Computed values

crystal	symmetry	system	theory	remark	computed band gap [eV]	experimental value
orthorhombic HfMg	No. 63	-	r2SCAN meta-GGA	-	0.00	-
tetragonal InGaAl2N4	No. 111	uniaxial [001] strain of +1.6%	HSE06@PBE	-	3.06	-
tetragonal HfZr2GeO8	No. 115	-	HSE06@PBE	-	2.27	-
KNaTiO3	C2/c	-	GGA-PBEsol	-	3.66	-
orthorhombic Pb2ZrTiO6	No. 25	+2.4% equibiaxial strain in (010), other strain components zero	r²SCAN+rVV10	-	2.77	-
orthorhombic Y2PBrCl2	No. 47	-	rSCAN	-	0.00	-
monoclinic Cd4HfSnO8	No. 10	at 5 gigapascals	GGA-PBEsol	-	0.91	-
TlPbCl2Br	Pmma	-	GLLB-SC	-	3.90	-
trigonal WMoN2	No. 164	uniaxial [0001] strain of +1%	GGA-PBEsol	-	0.00	-
cubic perovskite BaZrO3	-	-	HSE06 hybrid DFT	-	4.71	band gap 5.33 eV (cubic perovskite)
orthorhombic RhIr3O8	No. 65	+2% equibiaxial strain in (001), other strain components zero	vdW-DF	-	0.00	-
monoclinic In5AlAs6	No. 8	under uniaxial strain of +3% in the [100] direction, other dimensions fixed	r2SCAN meta-GGA	-	0.15	-
CdSeMoO6	-	two-dimensional (2D) nanosheet	PBE0@PBE	-	5.79	-
rhombohedral GeCr2SiS6	No. 146	-	HSE06 hybrid DFT	not the ground state	1.80	-
tetragonal HfTiO4	No. 115	-	GW (G₀W₀@PBE)	-	3.92	HfTiO4 (orthorhombic, Pbcn): optical gap 3.42 eV (film, as deposited, indirect allowed transition, XPS Hf:Ti 0.48:0.52, optical absorption)
orthorhombic Ti2SiGe	No. 47	shear strain of +4.5% between the [010] and [001] directions	PBE+SOC	-	0.00	-
trigonal InGa7Sb8	No. 156	-	DFT-LDA	-	0.00	-
orthorhombic InGaAlN3	No. 44	(001) in-plane biaxial strain of +1.2%	PBEsol+D3(BJ)	-	1.18	-
trigonal HfZrTi2S8	No. 156	-	HSEsol	doubtful: the step to a band edge, which was taken from another method's bands, may not hold here	0.72	-
SiGe	Pmna	+3% shear strain between [100] and [010]	GFN1-xTB (tight binding)	-	0.17	Si0.5Ge0.5 (alloy, amorphous): optical gap 1.45 eV (film, hydrogenated a-Si,Ge:H, about 50 at.% Ge, glow discharge, Tauc plot)
orthorhombic WMo2ReSe8	No. 25	(010) in-plane biaxial strain of -1%	optB88-vdW	-	0.00	-
TmMn2B2C	I4/mmm	-	GGA-PBE	-	0.00	-
orthorhombic InAlAsP	No. 25	-	GW (G₀W₀@PBE)	-	1.57	-
CsCl-type ScIr	-	-	LAK	-	0.00	-